{"formula": "wurtzite Al0.67Sc0.33N with C on 2.08% of the anion sites and O on 2.08% of the anion sites", "case": "stress-free, one quasi-random Al32Sc16CN46O cell, single domain", "xc": "DFT-PBEsol", "remark": "not checked against measurements", "C11 [GPa]": 296, "C12 [GPa]": 150, "C13 [GPa]": 131, "C33 [GPa]": 185, "C44 [GPa]": 98}
{"formula": "wurtzite ZnO with hafnium substituted on 4.17% of cation sites and a compensating cation-vacancy concentration of 4.17% of cation sites", "case": "zero pressure, one Zn44Hf2O48 SQS, single-domain state", "xc": "DFT (LDA)", "remark": "not checked against measurements", "C11 [GPa]": 193, "C12 [GPa]": 120, "C13 [GPa]": 107, "C33 [GPa]": 180, "C44 [GPa]": 35}
{"formula": "polar orthorhombic (Pca2_1) HfO2, La on 6.25% of cation sites, Al on 6.25% of cation sites, compensating O vacancies on 3.12% of O sites", "case": "zero stress, single Hf28La2Al2O62 SQS, single domain, axis 1 ∥ long axis, axis 3 ∥ P (fluorite reference)", "xc": "DFT-PBEsol", "remark": "not checked against measurements; the polar phase is strongly distorted", "C11 [GPa]": 298, "C22 [GPa]": 347, "C33 [GPa]": 357, "C23 [GPa]": 123, "C13 [GPa]": 98, "C12 [GPa]": 118}
{"formula": "polar orthorhombic (Pca21) ZrO2 with Cd on 6.25% of the cation sites and compensating vacancies on 3.12% of the O sites", "case": "stress-free, one quasi-random Zr30Cd2O62 cell, single domain, axis 1 the long one and 3 along the polarization as counted from fluorite", "xc": "DFT (r2SCAN)", "remark": "not checked against measurements", "C11 [GPa]": 327, "C22 [GPa]": 351, "C33 [GPa]": 359, "C23 [GPa]": 124, "C13 [GPa]": 107, "C12 [GPa]": 131}
{"formula": "polar orthorhombic (Pca21) ZrO2 with Ga on 6.25% of the cation sites and compensating vacancies on 1.56% of the O sites", "case": "(001) film at -1% biaxial strain, one quasi-random Zr30Ga2O63 cell, single domain, axis 1 the long one and 3 along the polarization as counted from fluorite", "xc": "r2SCAN+rVV10", "remark": "not checked against measurements", "C11 [GPa]": 360, "C22 [GPa]": 391, "C33 [GPa]": 404, "C23 [GPa]": 140, "C13 [GPa]": 112, "C12 [GPa]": 158}
{"formula": "polar orthorhombic (Pca21) HfO2 with Y on 12.5% of the cation sites, Si on 6.25% of the cation sites and compensating vacancies on 3.12% of the O sites", "case": "stress-free, one quasi-random Hf26Y4Si2O62 cell, single domain, axis 1 the long one and 3 along the polarization as counted from fluorite", "xc": "r2SCAN+rVV10", "remark": "not checked against measurements; the polar phase is strongly distorted", "C11 [GPa]": 251, "C22 [GPa]": 353, "C33 [GPa]": 339, "C23 [GPa]": 105, "C13 [GPa]": 74, "C12 [GPa]": 91}
{"formula": "polar orthorhombic (Pca21) Hf0.5Zr0.5O2 with Y on 6.25% of the cation sites, Ce on 3.12% of the cation sites and compensating vacancies on 1.56% of the O sites", "case": "stress-free, one quasi-random Zr15Hf14Y2CeO63 cell, single domain, axis 1 the long one and 3 along the polarization as counted from fluorite", "xc": "DFT-PBEsol", "remark": "not checked against measurements", "C11 [GPa]": 354, "C22 [GPa]": 369, "C33 [GPa]": 366, "C23 [GPa]": 126, "C13 [GPa]": 118, "C12 [GPa]": 145}
{"formula": "Al0.83Sc0.17N (wurtzite), Y content 16.7% of cation sites", "case": "zero pressure, one Al32Sc8Y8N48 SQS, single-domain state", "xc": "DFT (LDA)", "remark": "not checked against measurements", "C11 [GPa]": 275, "C12 [GPa]": 150, "C13 [GPa]": 132, "C33 [GPa]": 209, "C44 [GPa]": 87}
{"formula": "Ca/Si co-substituted wurtzite AlN with cation-site fractions of 16.7% Ca and 16.7% Si", "case": "(0001) film, εxx = εyy = 0%, single SQS cell (Al32Ca8Si8N48), single ferroelectric domain", "xc": "DFT (r2SCAN)", "remark": "not checked against measurements", "C11 [GPa]": 313, "C12 [GPa]": 127, "C13 [GPa]": 98, "C33 [GPa]": 290, "C44 [GPa]": 93}
{"formula": "Zn/Ti co-substituted wurtzite AlN with cation-site fractions of 16.7% Zn and 16.7% Ti", "case": "(0001) film, εxx = εyy = -1%, single SQS cell (Al32Zn8Ti8N48), single ferroelectric domain", "xc": "DFT (LDA)", "remark": "not checked against measurements", "C11 [GPa]": 347, "C12 [GPa]": 159, "C13 [GPa]": 133, "C33 [GPa]": 316, "C44 [GPa]": 87}
{"formula": "Y- and Nb-codoped o-HfO2 (Pca2₁), Y at 12.5% and Nb at 12.5% of the cation sublattice", "case": "zero stress, single Hf24Y4Nb4O64 SQS, single domain, axis 1 ∥ long axis, axis 3 ∥ P (fluorite reference)", "xc": "r2SCAN+rVV10", "remark": "not checked against measurements", "C11 [GPa]": 357, "C22 [GPa]": 388, "C33 [GPa]": 373, "C23 [GPa]": 125, "C13 [GPa]": 104, "C12 [GPa]": 137}
{"formula": "GaN (wurtzite), Yb content 33.3% of cation sites", "case": "zero pressure, one Ga32Yb16N48 SQS, single-domain state", "xc": "hybrid DFT (HSE06)", "remark": "not checked against measurements", "C11 [GPa]": 256, "C12 [GPa]": 129, "C13 [GPa]": 117, "C33 [GPa]": 220, "C44 [GPa]": 72}
{"formula": "polar orthorhombic (Pca21) ZrO2 with Sr on 6.25% of the cation sites and compensating vacancies on 3.12% of the O sites, with the dopants filling adjacent cation planes in turn, normal to the polar phase's c axis", "case": "stress-free, Zr30Sr2O62 cell, single domain, axis 1 the long one and 3 along the polarization as counted from fluorite", "xc": "DFT-PBEsol", "remark": "not checked against measurements", "C11 [GPa]": 336, "C22 [GPa]": 336, "C33 [GPa]": 351, "C23 [GPa]": 121, "C13 [GPa]": 115, "C12 [GPa]": 143}
{"formula": "wurtzite-type Al0.83Sc0.17N with charge-balanced vacancy concentrations of 4.17% on the cation sublattice and 4.17% on the N sublattice", "case": "zero pressure, one Al38Sc8N46 SQS, single-domain state", "xc": "DFT (r2SCAN)", "C11 [GPa]": 302, "C12 [GPa]": 130, "C13 [GPa]": 107, "C33 [GPa]": 215, "C44 [GPa]": 97}
{"formula": "wurtzite GaN with Sc on 8.33% of the cation sites", "case": "(0001) film at -1% biaxial strain, one quasi-random Ga44Sc4N48 cell, single domain", "xc": "DFT-PBEsol", "remark": "not checked against measurements", "C11 [GPa]": 334, "C12 [GPa]": 143, "C13 [GPa]": 108, "C33 [GPa]": 356, "C44 [GPa]": 82}
{"formula": "wurtzite GaN with Y on 16.7% of the cation sites", "case": "(0001) film at -2% biaxial strain, one quasi-random Ga40Y8N48 cell, single domain", "xc": "DFT (r2SCAN)", "remark": "not checked against measurements", "C11 [GPa]": 306, "C12 [GPa]": 149, "C13 [GPa]": 120, "C33 [GPa]": 318, "C44 [GPa]": 68}
{"formula": "polar o-Hf0.5Zr0.5O2 with 6.25% of the cations replaced by Ga and 1.56% of the O sites left vacant as compensation", "case": "(001) film, -2% biaxial strain, Hf15Zr15Ga2O63 SQS cell, single domain, axis 1 = long axis, axis 3 ∥ P (fluorite reference)", "xc": "DFT (LDA)", "remark": "not checked against measurements", "C11 [GPa]": 430, "C22 [GPa]": 417, "C33 [GPa]": 436, "C23 [GPa]": 161, "C13 [GPa]": 142, "C12 [GPa]": 205}
{"formula": "GaN (wurtzite), Y content 25% of cation sites", "case": "zero pressure, one Ga36Y12N48 SQS, single-domain state", "xc": "r2SCAN+rVV10", "remark": "not checked against measurements", "C11 [GPa]": 260, "C12 [GPa]": 132, "C13 [GPa]": 116, "C33 [GPa]": 248, "C44 [GPa]": 69}
{"formula": "Sc- and Ta-codoped o-ZrO2 (Pca2₁), Sc at 3.12% and Ta at 3.12% of the cation sublattice", "case": "zero stress, single Zr30ScTaO64 SQS, single domain, axis 1 ∥ long axis, axis 3 ∥ P (fluorite reference)", "xc": "DFT (LDA)", "remark": "not checked against measurements", "C11 [GPa]": 402, "C22 [GPa]": 393, "C33 [GPa]": 373, "C23 [GPa]": 132, "C13 [GPa]": 127, "C12 [GPa]": 165}
{"formula": "BeO (wurtzite), Zn content 4.17% of cation sites", "case": "zero pressure, one Be46Zn2O48 SQS, single-domain state", "xc": "DFT (LDA)", "remark": "not checked against measurements", "C11 [GPa]": 442, "C12 [GPa]": 136, "C13 [GPa]": 102, "C33 [GPa]": 483, "C44 [GPa]": 135}
{"formula": "Zn/V co-substituted wurtzite AlN with cation-site fractions of 8.33% Zn and 4.17% V", "case": "zero pressure, one Al42Zn4V2N48 SQS, single-domain state", "xc": "DFT-PBEsol", "remark": "not checked against measurements", "C11 [GPa]": 354, "C12 [GPa]": 134, "C13 [GPa]": 110, "C33 [GPa]": 331, "C44 [GPa]": 101}
{"formula": "AlN (wurtzite), Dy content 8.33% of cation sites", "case": "zero pressure, one Al44Dy4N48 SQS, single-domain state", "xc": "r2SCAN+rVV10", "remark": "not checked against measurements", "C11 [GPa]": 358, "C12 [GPa]": 141, "C13 [GPa]": 116, "C33 [GPa]": 332, "C44 [GPa]": 109}
{"formula": "Al0.67Sc0.33N (wurtzite), La content 16.7% of cation sites", "case": "(0001) film, εxx = εyy = -2%, single SQS cell (Al24Sc16La8N48), single ferroelectric domain", "xc": "DFT (LDA)", "remark": "not checked against measurements", "C11 [GPa]": 205, "C12 [GPa]": 134, "C13 [GPa]": 120, "C33 [GPa]": 207, "C44 [GPa]": 58}
{"formula": "Mg/Zr co-substituted wurtzite AlN with cation-site fractions of 8.33% Mg and 8.33% Zr", "case": "(0001) film, εxx = εyy = +1%, single SQS cell (Al40Mg4Zr4N48), single ferroelectric domain", "xc": "DFT (LDA)", "remark": "not checked against measurements", "C11 [GPa]": 332, "C12 [GPa]": 135, "C13 [GPa]": 120, "C33 [GPa]": 259, "C44 [GPa]": 108}
{"formula": "wurtzite Al0.67Sc0.33N:Mg (18.8% of cation sites) with compensating N vacancies (6.25% of N sites)", "case": "zero pressure, one Al23Sc16Mg9N45 SQS, single-domain state", "xc": "r2SCAN+rVV10", "remark": "not checked against measurements", "C11 [GPa]": 238, "C12 [GPa]": 127, "C13 [GPa]": 104, "C33 [GPa]": 113, "C44 [GPa]": 87}
{"formula": "Pca21-phase ZrO2 in which Ce fills adjacent cation planes normal to b in turn, on 6.25% of the cation sites", "case": "stress-free Zr30Ce2O64 cell, monodomain, 1 = long axis, 3 = polarization direction with fluorite as the nonpolar reference", "xc": "hybrid DFT (HSE06)", "remark": "not checked against measurements", "C11 [GPa]": 339, "C22 [GPa]": 397, "C33 [GPa]": 390, "C23 [GPa]": 131, "C13 [GPa]": 100, "C12 [GPa]": 133}
{"formula": "GaN (wurtzite), Dy content 4.17% of cation sites", "case": "zero pressure, one Ga46Dy2N48 SQS, single-domain state", "xc": "DFT (r2SCAN)", "remark": "not checked against measurements", "C11 [GPa]": 339, "C12 [GPa]": 131, "C13 [GPa]": 101, "C33 [GPa]": 365, "C44 [GPa]": 91}
{"formula": "ZnO (wurtzite), Mg content 33.3% of cation sites", "case": "(0001) film, εxx = εyy = -3%, single SQS cell (Zn32Mg16O48), single ferroelectric domain", "xc": "DFT (LDA)", "remark": "not checked against measurements", "C11 [GPa]": 222, "C12 [GPa]": 141, "C13 [GPa]": 125, "C33 [GPa]": 278, "C44 [GPa]": 33}
{"formula": "wurtzite AlN with zirconium substituted on 6.25% of cation sites and a compensating cation-vacancy concentration of 2.08% of cation sites", "case": "(0001) film, εxx = εyy = +2%, single SQS cell (Al44Zr3N48), single ferroelectric domain", "xc": "DFT-PBEsol", "remark": "not checked against measurements", "C11 [GPa]": 315, "C12 [GPa]": 116, "C13 [GPa]": 110, "C33 [GPa]": 237, "C44 [GPa]": 113}
{"formula": "polar o-HfO2 with 75% of the cations replaced by Zr", "case": "zero stress, single Zr24Hf8O64 SQS, single domain, axis 1 ∥ long axis, axis 3 ∥ P (fluorite reference)", "xc": "DFT (r2SCAN)", "remark": "not checked against measurements", "C11 [GPa]": 365, "C22 [GPa]": 395, "C33 [GPa]": 388, "C23 [GPa]": 128, "C13 [GPa]": 105, "C12 [GPa]": 140}
{"formula": "polar orthorhombic (Pca2_1) ZrO2, Gd on 6.25% of cation sites, Si on 3.12% of cation sites, compensating O vacancies on 1.56% of O sites", "case": "zero stress, single Zr29Gd2SiO63 SQS, single domain, axis 1 ∥ long axis, axis 3 ∥ P (fluorite reference)", "xc": "DFT (r2SCAN)", "remark": "not checked against measurements", "C11 [GPa]": 309, "C22 [GPa]": 363, "C33 [GPa]": 366, "C23 [GPa]": 123, "C13 [GPa]": 106, "C12 [GPa]": 124}
{"formula": "noncentrosymmetric orthorhombic Pca2₁ polymorph of ZrO2", "case": "ε_biax = 0%, (111) film, monodomain, axes: 1 long, 3 along P (P = 0 in fluorite)", "xc": "DFT (r2SCAN)", "remark": "not checked against measurements", "C11 [GPa]": 357, "C22 [GPa]": 388, "C33 [GPa]": 380, "C23 [GPa]": 126, "C13 [GPa]": 103, "C12 [GPa]": 137}